Computed values

Q: What does PBE+D3 give for a NaZnP(100) slab in P4/nmm, #129 (12.0-Å-thick slab)?
A: The surface energy is 0.92 J/m2.

Q: What does PET-OMat-S (machine-learned potential) give for bromine at the sulfur position (next to 1 Cd and 3 Mg) in MgCdS2 in R3m, #160 (substituted fraction x = 1/14)?
A: The substitution energy is 0.64 eV.